Q: What does PBE0-D3(BJ) on r2SCAN+rVV10 geometries give for the reaction Si-O + HF → Si-F + H-O of one molecule with one Si-O bond in organosilicate glass (SiCOH) with CH3/Si = 2/3 (Si₂₇C₁₈O₄₅H₅₄ model) (mean value for 3 representative bonds) (remark: the same calculation in r2SCAN+rVV10 missed its lab check on reaction energies; the glass is a bond-switching model)?
A: The overall reaction energy from the free gas molecule and guest-free glass to the product (negative if downhill) is -0.26 eV.